Calculated properties

Compound & System & Method & Remark & −E$_{ads}$, relative to the free atom (positive for stable adsorption) [eV] \\
\hline
single Re atom adsorbed on clean RuAl(110) & adsorbed without reacting with the surface & PBEsol & the same calculation in r2SCAN+rVV10 missed its lab check & 6.51 \\
Nb/H/Si(100)-(2×1) (single Nb adatom, one H per dimer atom) & reactive adsorption included & rev-vdW-DF2 & the same calculation in r2SCAN+rVV10 missed its lab check; an atom lies within the surface; it reacts with the surface, and a lower structure may well be missing; the program warned about an electronic state & 4.62 \\
single Sb adatom on the bare wurtzite ZnO(10$\bar{1}$0) surface & adsorbed without reacting with the surface & r²SCAN+rVV10 & this method missed its lab check & 1.81 \\
a single Nb adatom on bare cubic TaN(100), distorted & unreacted with the surface & RPBE & the same calculation in r2SCAN+rVV10 missed its lab check; rests on an intact structure that is metastable against reacting with the surface; a soft, vacancy-free slab, unlike the real crystal & 3.73 \\
lone Ti adatom on pristine Ge(100) (asymmetric dimers, p(2×2) periodicity) & reactive adsorption included & HSE06+D3(BJ)//r²SCAN+rVV10 & the same calculation in r2SCAN+rVV10 missed its lab check; an atom lies within the surface; it reacts with the surface, and a lower structure may well be missing; the program warned about an electronic state & 4.88 \\
a single Fe adatom on monolayer 1T-SnS2 & including any reaction with the surface & HSE06+D3(BJ)//r²SCAN+rVV10 & the same calculation in r2SCAN+rVV10 missed its lab check; it reacts with the surface, and a lower structure may well be missing & 2.87 \\
single Ru atom adsorbed on clean InP(110) & reactive adsorption included & HSE06+D3(BJ)//r²SCAN+rVV10 & the same calculation in r2SCAN+rVV10 missed its lab check; it reacts with the surface, and a lower structure may well be missing & 4.35 \\